Calculated properties

At the HSE06 on r²SCAN geometries level, a Zn atom (bonded to 4 O; 3.52 Å from the defect) at interstitial H (charge -1; as H on metal; nearest metals Zn at 1.6 Å, Zn at 1.8 Å, Ga at 3.0 Å, Zn at 3.4 Å and Zn at 3.4 Å) in amorphous InGaZnO4 (cooled at 3 K/ps) (remark: such values missed their lab check; a learned potential made the glass; usually not the lowest form at this charge; includes a lasting rearrangement of the glass) shows a C_Q(⁶⁷Zn) of -24.3 MHz. According to HSE06 on r²SCAN geometries, a Zn atom (bonded to 5 O; 3.82 Å from the defect) at interstitial H (charge -1; as H on metal; nearest metals Zn at 1.5 Å, Zn at 1.9 Å, Zn at 2.3 Å, In at 2.7 Å and Zn at 3.3 Å) in amorphous In-Ga-Zn-O (In:Ga:Zn = 2:1:2) (remark: such values missed their lab check; a learned potential made the glass; usually not the lowest form at this charge; includes a lasting rearrangement of the glass) has a C_Q(⁶⁷Zn) of -18.1 MHz. At the LAK on r²SCAN geometries level, a Zn atom (bonded to 4 O; 3.10 Å from the defect) at an O vacancy holding two H (charge +2; as one H on metal and a hydroxyl; the missing O was bonded to 2 In and 2 Zn; nearest metals Zn at 1.8 Å, Zn at 2.3 Å, In at 2.5 Å, In at 2.6 Å and Zn at 2.8 Å) in amorphous In-Zn oxide (In:Zn = 1:3) (remark: such values missed their lab check; a learned potential made the glass) shows a C_Q(⁶⁷Zn) of 17.2 MHz. According to LAK on r²SCAN geometries, a Zn atom (bonded to 4 O; 3.88 Å from the defect) at an O vacancy (charge 0; the missing O was bonded to 4 Zn; nearest metals Zn at 1.4 Å, Zn at 1.7 Å, Zn at 2.1 Å, Zn at 2.5 Å and Zn at 3.6 Å) in amorphous In-Zn oxide (In:Zn = 1:5) (remark: such values missed their lab check; a learned potential made the glass; the sign means little, as η is near 1) has a C_Q(⁶⁷Zn) of -8.6 MHz.